Crystal & Symmetry & System & Method & Remark & Result \\
\hline
sulphotsumoite (Bi$_{3}$Te$_{2}$S) & - & - & rev-vdW-DF2 & - & computed energy gap between occupied and unoccupied states 0.000 eV \\
Fe$_{4}$Pt$_{4}$Ni$_{5}$ & P$\bar{1}$ & substitutional gallium on the nickel site (Ga$_\text{Ni}$) (next to 4 Fe and 8 Ni), substituted fraction x = 1/10 & DFT-r2SCAN & doubtful: it includes the strain energy of another functional's geometry & substitution energy E$_{sub}$ -0.06 eV \\
Ti2Pt2S6TeSe & P1 & - & r2SCAN+D3(BJ)-ATM & - & directionally averaged hole effective mass (harmonic mean) 0.676 m_0 \\
MgHfO3 & R-3 & (10-11) surface, 4.4 Å film & DFT-r2SCAN & - & CBM depth below vacuum 1.19 eV \\
wurtz-stannite Cu$_{2}$CdSiSe$_{4}$ & - & substitutional ruthenium on the cadmium site (Ru$_\text{Cd}$), substituted fraction x = 1/4 & r2SCAN+D3(BJ)-ATM & doubtful: it includes the strain energy of another functional's geometry & substitution energy E$_{sub}$ 2.89 eV \\
Y2H2BrI3 & P3m1 & - & TPSS & - & computed max. energy gap near E$_{F}$ 3.109 eV; computed energy gap between occupied and unoccupied states 3.109 eV \\
MoW$_{3}$Te$_{8}$ & Pm & - & HSE06+D3(BJ) & doubtful: the cell's symmetry or starting geometry may have kept it from a lower structure & ΔH$_{mix}$ relative to MoTe$_{2}$ (P21/m) and WTe$_{2}$ (P21/m) -0.608 meV atom⁻¹ \\
Mo$_{3}$S$_{3}$SeTe$_{2}$ & Cm & two-dimensional (2D) nanosheet, 2L & r2SCAN+rVV10 & - & directionally averaged hole effective mass (harmonic mean) 2.474 m_0 \\
MgCd$_{3}$Te$_{4}$ & P$\bar{4}$3m & - & DFT-PBEsol & - & formation energy -0.49 eV atom⁻¹ \\
NbTe$_{2}$ & P6$_{3}$/mmc & two-dimensional (2D) nanosheet, 2L & HISS & - & N(E) within ~0.2 eV of E$_{F}$ 0.666 states/eV per atom \\
Ru2GeSn & P4/mmm & - & DFT-PBEsol & - & N(E) within ~0.2 eV of E$_{F}$ 0.233 states/eV per atom; average electron speed at the Fermi level 5.802 10⁵ m/s \\
CoAl$_{6}$Si$_{2}$ & P31m & neutral silicon monovacancy (V$_\text{Si}$), 27-atom host supercell, chemical potentials taken from the elemental phases & PET-MAD-S 1.6 (machine-learned potential) & - & ΔE$_{f}$ 1.00 eV \\
KZnP & - & (11$\bar{2}$0) thin film, approximately 10 Å thick, indexed in the ordered unit cell, with Rb on the outermost K sites & DFT-PBEsol & - & E$_{vac}$ − E$_{VBM}$ 3.41 eV \\
ScZrN$_{2}$ & P4/mmm & - & DFT-r2SCAN & - & unit-cell edge length a 3.213 angstrom; unit cell dimension c 4.530 angstrom; mass density 5.830 g/cc; mean nearest-neighbor separation 2.265 angstrom; separation of the closest pair of atoms 2.265 angstrom \\
6H-SiC & - & substitutional magnesium on the silicon site (Mg$_\text{Si}$) (site 3 of 3), substituted fraction x = 1/24 & DFT-r2SCAN & - & substitution energy E$_{sub}$ 4.20 eV \\
HgGaTeI & P3m1 & two-dimensional (2D) nanosheet, 1L & HSEsol & doubtful & CBM depth below vacuum 3.72 eV \\